hybrid DFT (HSE06) predicts that P on Si's site near the interface of SiO2 on Si0.75Ge0.25(001) strained to Si (1.1 Å into the amorphous SiO2 from interface 1, at a site bonded to 4 O) (remark: one site in one model; one charge is only metastable; this method missed its lab check) has an E(+1/0) − EV, with EV of Si0.75Ge0.25 of 1.74 eV, a CTL (+1/0) depth below the Si0.75Ge0.25 CBM of -0.83 eV, an ε(+1/0) − E_VBM, a-SiO2 of 5.56 eV, an energy from the +1/0 transition level up to the amorphous SiO2 CBM of 1.92 eV, an E(+1/-1) − EV, with EV of Si0.75Ge0.25 of 0.92 eV and a CTL (+1/-1) depth below the Si0.75Ge0.25 CBM of -0.01 eV.